First-principles data

Task: estimate the harmonic transition-state theory on r2SCAN+rVV10//rev-vdW-DF2 result for the reaction TiNF* + H* → TiN* + HF* on N/Ti-terminated TiN(100) (remark: the same calculation in rev-vdW-DF2 missed its lab check on barriers; freeing the products takes more than this barrier; a reactant or product has no intact minimum).
Answer: 200 °C forward rate constant per site at unit coverages, log10(k/s⁻¹) -12.1, 300 °C forward rate constant per site at unit coverages, log10(k/s⁻¹) -7.7 and 400 °C forward rate constant per site at unit coverages, log10(k/s⁻¹) -4.6

Task: estimate the PBE0-D3(BJ)//ωB97X-D3(BJ) result for gaseous NbOBr2⁻ (triplet, anion of: dibromooxoniobium) (remark: the singlet is spin-contaminated, so the true gap may differ much).
Answer: singlet–triplet electronic energy gap (E_S − E_T) 0.22 eV

Q: What does DFT-r2SCAN give for m-Hf0.5Zr0.5O2 (space group P21/c) with substitutional Y at 6.25% and Ti at 3.12% of cation sites plus charge-compensating vacancies at 1.56% of O sites (relaxed lattice parameters and positions (zero stress), one Zr15Hf14Y2TiO63 SQS, no configurational averaging) (remark: not checked against measurements)?
A: The shortest edge length of the pseudo-cubic unit cell is 5.161 Å, the intermediate-length cell edge in the pseudocubic setting is 5.209 Å and the longest edge of the pseudocubic cell is 5.315 Å.

Task: estimate the rev-vdW-DF2 result for an otherwise bare RuAl(110) slab with adsorbed ethanethiol (intact molecule, surface coverage 1.00 nm^-2) (remark: at best metastable, as a reacted form is lower in r2SCAN+rVV10).
Answer: shortest bond from adsorbate S to surface Ru 2.32 Å

Q: What does transition-state theory on optB88-vdW//r2SCAN+rVV10 give for the reaction OH* + benzotriazole → C6H4N3* + H2O on amorphous HfO2 with 6.7×10¹⁴ OH/cm² (1.19 nm² supercell, gas pressure 10 Pa) (remark: not checked against measurements; one patch of a glass that a learned potential made; other bonds change too)?
A: The activation energy from the local Arrhenius slope for gaseous product desorption at 250 °C is 1.75 eV and the log10(k_des/s⁻¹) of the gaseous product at 250 °C is 0.0.

Task: estimate the a mean-field microkinetic model on RPBE//rev-vdW-DF2 (worse than guessing on published processes) result for thermally activated atomic layer deposition of Ni2Si via a Ni(PF3)4–SiH2Cl2 pulse sequence on (100)-oriented, nickel-terminated δ-Ni2Si (unit cell with b < a < c) (doses: 10 Pa for 2 s then 100 Pa for 10 s, with 5 s purges) (remark: this model missed its lab check; growth from the precursor alone may be false; some by-products' volatility is assumed; no growth of Ni2Si; that may be false, as this functional puts deposition too far uphill).
Answer: net GPC (Ni, 100 °C) 0.00 atoms/nm², net GPC (Si, 100 °C) 0.00 atoms/nm², net GPC (Ni, 200 °C) 0.00 atoms/nm², net GPC (Si, 200 °C) 0.00 atoms/nm², net GPC (Ni, 300 °C) 0.00 atoms/nm² and net GPC (Si, 300 °C) 0.00 atoms/nm²

Q: What does HSE06 + Boltzmann transport with a constant mean free path give for CsCl-type CaPd (cell and coordinates from the r²SCAN meta-GGA) (remark: not checked against measurements)?
A: The relative resistivity change in a transverse magnetic field (orbital effect, averaged over three axes, B times mean free path of 100 T nm) is 0.94 %, the relative resistivity change in a transverse magnetic field (orbital effect, averaged over three axes, B times mean free path of 1000 T nm) is 35 %, the orbital magnetoresistance with field parallel to current (average of three axes, B times mean free path = 100 T nm) is 0.045 % and the orbital magnetoresistance with field parallel to current (average of three axes, B times mean free path = 1000 T nm) is 0.61 %.

Task: estimate the r2SCAN+rVV10 result for an I atom (bonded to 3 Cu of the surface; one of 4 alike) of reacted SnI4 (split into I2Sn (on Cu) and 2 × I (on Cu)) on clean Cu(111) (coverage 1.14 × 10¹⁴ cm⁻²) (remark: other products may be lower).
Answer: shortest I–Cu bond length to the surface 2.72 Å, longest I–Cu bond length to the surface 2.74 Å and perpendicular height above the outermost heavy atom of the adsorbate-free substrate 2.3 Å